First-principles data

We ran PBEsol on In substituting for Zn (next to 2 Cu and 10 Zn) in CuZn8 (I4/mmm) (1 in 24) and found that its substitution energy is 0.67 eV.
When tetragonal AlGaPd (100) (I4mm) (slab thickness = 6.7 Å) is calculated with HSE06, the workfunction is 4.66 eV.
We ran r2SCAN on a tin atom occupying an antimony lattice site in tetragonal In<sub>6</sub>P<sub>2</sub>As<sub>3</sub>Sb (P-4m2) (substitution level 1/4) (remark: doubtful) and found that its total magnetic moment per cell is 0.259 Bohr magnetons and its max. atomic spin moment m<sub>s</sub> is 0.056 Bohr magnetons.
When monoclinic Zr<sub>2</sub>SeTe<sub>3</sub> (Pm) is calculated with optB88-vdW, the density of states N(E) averaged over approximately E<sub>F</sub> ± 0.4 eV is 0.273 states/eV per atom.